strontium digallide (P6/mmm), -4.5% [1-100] uniaxial strain
functional: r²SCAN
mean atomic volume: 24.9 Å3/atom

PbTiBa2O6 (P4/mmm)
functional: revPBE
remark: doubtful
N(E) within ~0.2 eV of E_F: 0.063 states/eV per atom